Computed values

## hafnium diselenide, sheet
HSE06 hybrid DFT results
electron affinity: 4.78 eV

## Pt<sub>3</sub>S<sub>2</sub>Se<sub>4</sub> (C2/m), sheet, 1 layer
PBE0 results
electron affinity: 3.90 eV

## Zn<sub>2</sub>STe (R3m), (11-20) facet, 6.1 Å film
DFT (PBE) results
electron affinity: 3.68 eV

## K<sub>2</sub>Pb<sub>2</sub>PSb (P3m1), (11-20) facet, 4.4 Å film
HSE06@PBE results
electron affinity: 2.61 eV

## Sn<sub>2</sub>SeS<sub>3</sub> (P-3m1), sheet, 2 layers
DFT-LDA results
electron affinity: 5.57 eV

## NaSbSeTe (Pmn2<sub>1</sub>), sheet, 1 layer
PBE+D3(BJ) results
electron affinity: 4.21 eV

## GaAl<sub>4</sub>As<sub>5</sub> (R3m), (11-20) facet, 4.1 Å film
DFT (PBE) results
electron affinity: 3.69 eV

## In<sub>2</sub>Ga<sub>3</sub>As<sub>4</sub>Sb (R3m), (11-20) facet, 8.4 Å film
DFT-LDA results
electron affinity: 4.04 eV